DFT results

[PBEsol] TiTcCoSn(110) surface (space group F-43m), 8.7 Å film: specific surface energy = 2.1 J/m^2